Simulation summary

cubic YCuPdIn intermetallic [F-43m, No. 216] by PET-OMat-S (machine-learned potential) → minimum optical phonon frequency ω_min at the Γ point (imaginary modes negative) 62.22 cm^-1